First-principles data

r2SCAN+U predicts that Sr4ScV3O12 in #139 has a formation energy of -3.1 eV atom⁻¹.

DFT-r2SCAN gives Ti2S3 in #12 a K of 78.7 GPa.